[DFT-r2SCAN] LaNi₂B₂C (lanthanum nickel borocarbide) (I4/mmm): worst-axis resistivity scaling figure of merit ρ0 × λ = 20.5 ×10⁻¹⁶ Ω m²
[r2SCAN+rVV10] EuZn2Sb2 (P-3m1): average volume of europium atoms by Bader partitioning = 21.6 Å3, average volume of zinc atoms by Bader partitioning = 17.7 Å3, average volume of antimony atoms by Bader partitioning = 36.2 Å3
[DFT-r2SCAN] CaLa₃Ir (C2), 193Ir nuclear gamma resonance (NGR) spectrum: average isomer shift relative to Ir metal = 2.99 mm/s
[r2SCAN+rVV10 shifted to the HSE06 gap] TlAgBiCl₆ (C2): calculated absorption onset energy minus bandgap = 0.02 eV, direct absorption edge (α = 10 μm⁻¹) = 0.90 eV, optical absorption coefficient for vertical transitions at a wavelength of 589 nm = 1.4 per μm, ideal solar conversion efficiency of a 0.5 micron thick PV cell without phonon-assisted absorption = 26.9 %